Simulation summary

With r²SCAN, we obtain for SrSeO<sub>4</sub> in Cmce, No. 64 an electric field gradient V<sub>zz</sub> at Sr of -2.55 ×10²¹ V/m², an asymmetry parameter of the electric field gradient at Sr of 0.94, a magnitude of C<sub>Q</sub>(Sr) of 18.8 MHz, a highest-frequency Sr NQR line of 2.90 MHz, an electric field gradient V<sub>zz</sub> at Se of -0.63 ×10²¹ V/m² and an asymmetry parameter of the electric field gradient at Se of 0.85.
Calculations on Cs2NaGdAt6 in Fm-3m with HSE06 yield a computed energy gap of 3.46 eV.